Computed values

pristine Cu(111), reaction Ru(EtCp)(NC4H4) → C11H12NRu* + H* (by C-H scission; Ru(EtCp)(NC4H4) = (ethylcyclopentadienyl)(pyrrolyl)ruthenium) at a full inhibitor layer of aniline (bound by aniline → C6H6N* + ½ H2; 5.4 per nm²), less one molecule per cell,, 1.48 nm² supercell by rev-vdW-DF2//r2SCAN+rVV10 (remark: not checked against measurements) => adsorbed-product state energy with respect to the isolated reactants 1.43 eV